Computed values

Within r2SCAN meta-GGA, a (211)-oriented surface of perovskite SrCoO₃ is found to have a work function of 5.7 eV.

Within HSE06 (on a learned potential's structures, which DFT didn't relax again where its forces were small, with any size correction from that potential's own relaxations, and in HSE06's lattice), CdZn₄O₅ (space group I-4m2, tetragonal) (remark: here with no correction for the supercell's size) is found to have a migration barrier for interstitial Cu along the easiest path, by HSE06 of 0.728 eV.

Within r2SCAN+rVV10, RbCaAs (space group P4/nmm, tetragonal) is found to have an elongation of the equilibrium shape of 1, a flatness of the equilibrium shape of 2.16, a share of the equilibrium shape on its main form of face of 54 %, a mean surface energy of the equilibrium shape of 0.42 J/m², a formation energy of a 5 nm particle of -0.913 eV per atom and a sphericity of the equilibrium shape of 0.83.

A (201)-oriented surface of Nd₃IrSi₂ (space group Pnma, orthorhombic) was studied in r2SCAN meta-GGA, where its surface energy equals 1.0 J/m2.

Ca₂₄Mg₇ScO₃₂ (space group Fmmm, orthorhombic) was studied in r2SCAN0, where its volume equals 13 Å³/atom.

Within r2SCAN+rVV10, CsSrH₃ (space group Pm-3m, cubic) is found to have a density of 3.29 g/cm³.

Ni7Cu2 (space group P-31m) was studied in r2SCAN meta-GGA, where its bulk modulus equals 205 GPa.

BaBS₃ (space group P2₁/c, monoclinic) was studied in r2SCAN+rVV10, where its shear modulus equals 14 GPa and its Young's modulus equals 37 GPa.